Simulation summary

1. unsupported (001) nanosheet comprising 6 cationic layers of antipolar Pbca-HfO2, indexed in a 10.0 × 5.2 × 5.0 Å basis, double-sided replacement of oxygen with NH, 2 per side per 52 Å² cell: LDA on r2SCAN+rVV10 geometries (remark: not checked against measurements) γ_surf (mean of both faces, relative to the crystal and free NH3 and H2O at 0 K) 2.34 J m⁻², total energy referenced to the monoclinic (P21/c) bulk crystal and isolated NH3 and H2O at T = 0 K 661.9 meV per cation, polymorph energy of the bulk from which the slab was cut, measured from the monoclinic (P21/c) bulk 28.9 meV per cation, ΔE per O → NH substitution vs. the bare slab (NH3 in, H2O out, negative if favorable) 0.528 eV
2. a free-standing (001) film of 6 cation layers cut from antipolar orthorhombic (Pbca) Hf0.5Zr0.5O2, indexed on a 10.0 × 5.2 × 5.1 Å cell, Hf and Zr in alternate planes, at +1.5% biaxial strain, bare: r2SCAN+rVV10 (remark: not checked against measurements) γ_surf (mean of both faces, relative to the equally strained crystal) 2.09 J m⁻², total energy minus that of the strain-free bulk P21/c structure 634.1 meV per cation, energy of the equally strained parent crystal relative to the unstrained bulk monoclinic (P21/c) phase 45.0 meV per cation, vacuum-level difference ΔE_vac between the two sides (absolute value) 0.01 eV